Computed values

* Sc3Hf4Co6 (P4/m): DFT-r2SCAN net magnetic moment 0.34 μB per atom
* trigonal CuTcO₄ (P3̄, trigonal): r2SCAN+U+rVV10 net magnetic moment 0.00 μB per atom
* orthorhombic KCdCl₃ (potassium cadmium trichloride) (Pnma, orthorhombic): r2SCAN+rVV10 net magnetic moment 0.00 μB per atom
* monoclinic CuScTi₂S₆ (Cm, monoclinic): DFT-r2SCAN net magnetic moment 0.00 μB per atom